Calculated properties

Compound & Symmetry & Theory & Mean electron mass [electron masses] \\
\hline
Zn$_5$SeTe$_4$ & R3m, rhombohedral & r²SCAN & 0.14 \\